{"formula": "Sr3Cu2Sn7", "sg": "P2/m, #10", "xc": "MGGAC", "electronic density of states near the Fermi level (within about 0.4 eV) [states/eV per atom]": 0.374}
{"formula": "Ta2Mo2Si2BC5", "sg": "Cm, #8", "case": "small pair separation", "xc": "HSE06", "electronic density of states near the Fermi level (within about 0.4 eV) [states/eV per atom]": 0.348}
{"formula": "NpSi3", "sg": "P4/mmm, #123", "case": "Hf_Np, on 1 of 8 sublattice sites", "xc": "optB88-vdW", "electronic density of states near the Fermi level (within about 0.4 eV) [states/eV per atom]": 1.034, "spin polarization near E_F [%]": 8.97, "maximum local spin moment [μB]": 2.625}
{"formula": "PtSeTe", "sg": "C2/m, #12", "case": "vanadium-on-Pt substitution (next to 6 Se), on 1 of 12 sublattice sites", "xc": "rVV10", "electronic density of states near the Fermi level (within about 0.4 eV) [states/eV per atom]": 0.398, "spin polarization near E_F [%]": 19.18, "total magnetization of the cell [μB]": 1.951, "maximum local spin moment [μB]": 1.810}
{"formula": "Y4AsTe3", "sg": "Cmmm", "xc": "r²SCAN+SOC", "electronic density of states near the Fermi level (within about 0.4 eV) [states/eV per atom]": 0.434}
{"formula": "La2Ir3ZnGe4", "sg": "C222, #21", "case": "neutral Vac_Ir (5-fold site), 30 atoms per supercell", "xc": "vdW-DF-C09", "electronic density of states near the Fermi level (within about 0.4 eV) [states/eV per atom]": 0.543}
{"formula": "Ca2Pd4AlGe3", "sg": "P-4m2, #115", "xc": "PBEsol", "electronic density of states near the Fermi level (within about 0.4 eV) [states/eV per atom]": 0.505}
{"formula": "Mg4Pt2Ag", "sg": "R-3m", "case": "neutral H interstitial, 28-atom cell", "xc": "HSE06", "electronic density of states near the Fermi level (within about 0.4 eV) [states/eV per atom]": 0.285}
{"formula": "Au3O4", "sg": "P2_1/c, #14", "case": "Pt_Au (site 2 of 2), on 1 of 12 sublattice sites", "xc": "SCAN+rVV10", "electronic density of states near the Fermi level (within about 0.4 eV) [states/eV per atom]": 0.332}
{"formula": "ZrNiCuAl", "sg": "F-43m", "xc": "HSE06", "electronic density of states near the Fermi level (within about 0.4 eV) [states/eV per atom]": 0.323}
{"formula": "A15 Nb3Ge", "sg": "Pm-3n", "case": "Re substituting for Nb, 1 in 24", "xc": "PBEsol", "electronic density of states near the Fermi level (within about 0.4 eV) [states/eV per atom]": 1.014}
{"formula": "Sc3NiAl5", "sg": "P31m", "case": "neutral Al vacancy (9-fold site), 27-atom cell", "xc": "r2SCAN", "electronic density of states near the Fermi level (within about 0.4 eV) [states/eV per atom]": 0.418}